Computed values

vertical Bi2Se3/SiH heterostructure of monolayers by HSE06 with r2SCAN's spin-orbit shift => calculated bandgap of SiH 2.91 eV, calculated bandgap of Bi2Se3 0.915 eV
vertical ZrSSe/PtTeSe heterostructure of monolayers by HSE06 with r2SCAN's spin-orbit shift => calculated bandgap of PtTeSe 1.13 eV, calculated bandgap of ZrSSe 1.38 eV
vertical Mo0.75W0.25Se2/PbI2 heterostructure of monolayers by HSE06 with r2SCAN's spin-orbit shift => calculated bandgap of PbI2 2.54 eV, calculated bandgap of Mo0.75W0.25Se2 1.78 eV
vertical In2Se3-tet/HfSSe heterostructure of monolayers by HSE06 with r2SCAN's spin-orbit shift => calculated bandgap of HfSSe 1.41 eV, calculated bandgap of In2Se3-tet 1.50 eV
vertical PtSeS/ZrS2 heterostructure of monolayers by HSE06 with r2SCAN's spin-orbit shift => calculated bandgap of ZrS2 1.98 eV, calculated bandgap of PtSeS 2.11 eV
vertical MoO3/MoSe2 heterostructure of monolayers by HSE06 with r2SCAN's spin-orbit shift (remark: unreliable, as it has next to no gap) => calculated bandgap of MoSe2 1.79 eV, calculated bandgap of MoO3 3.04 eV